Compound	Space group	System	Functional	Remark	Result
CdGa2SnO6	C2/c, #15	Bi substituting for Sn (Bi_Sn), site fraction 1/4	HISS	-	calculated HOMO-LUMO energy gap ΔE_HL 1.317 eV; total magnetic moment per cell 1 Bohr magnetons; largest on-site spin moment 0.241 Bohr magnetons
In2PSb	P-3m1	neutral In-on-P antisite (site 2 of 2), 36-atom cell	r2SCAN+SOC	-	N(E) within ~0.4 eV of E_F 0.416 states/eV per atom
La3AlO	Cmcm, #63	-	PBEsol	-	N(E) within ~0.4 eV of E_F 0.876 states/eV per atom
BaSrIn4P4	P2/m, #10	-	LDA	doubtful: the gap is so narrow that the bands may be crossed or inverted	calculated bandgap energy 0.02 eV
LaPtGe2	Cmcm, #63	-	PET-OMat-S (machine-learned potential)	-	bulk elastic modulus 93 GPa
Pd5PtPb14	I4mm, #107	-	r2SCAN	-	N(E) within ~0.4 eV of E_F 0.482 states/eV per atom
InGa2Al5N8	C222, #21	neutral antisite Al on the Ga sublattice (Al_Ga), 32-atom host supercell	DD-RSH-CAM	-	calculated largest energy gap near the Fermi level 4.361 eV; calculated HOMO-LUMO energy gap ΔE_HL 4.361 eV
BaOsF6	R-3	(11-20) surface, 11.2 Å film	PBEsol	-	net spin moment 0.25 μ_B/atom